Calculated properties

Calculations on Ca₃Au₇Si₄ [C2/m, no. 12] with DFT-r2SCAN yield a Ca 3d PDOS at E_F (states/eV/Ca atom) of 0.27, an Au 5d PDOS at E_F (states/eV/Au atom) of 0.096 and a Si 3p PDOS at E_F (states/eV/Si atom) of 0.43.
With DFT-r2SCAN, we obtain for YMg₂ZnSn₂ [Pmc2₁, no. 26] an Y 4d PDOS at E_F (states/eV/Y atom) of 0.86, a Zn 3d PDOS at E_F (states/eV/Zn atom) of 0.007, a Sn 5s PDOS at E_F (states/eV/Sn atom) of 0.024 and a Sn 5p PDOS at E_F (states/eV/Sn atom) of 0.21.